amorphous InGaZnO4, Zn atom (neighbours O at 1.99, 1.99, 1.99 and 2.00 Å; nearest metal Zn at 2.81 Å; 4.59 Å from the defect) at an O vacancy (charge +1; the missing O was bonded to 1 In, 1 Ga and 2 Zn; nearest metals Ga at 1.9 Å, Zn at 2.3 Å, In at 2.4 Å, Zn at 2.4 Å and In at 3.6 Å) by r2SCAN meta-GGA (remark: a learned potential made the glass; it may ionize in a larger cell; this form is never the stable one in HSE06) => s-channel spin population in the atom's projector augmented-wave sphere 0.004 electrons, p spin population ρ$_{p}$ inside the atom's PAW sphere 0.003 electrons, net spin of d character in the atom's projector augmented-wave sphere 0.001 electrons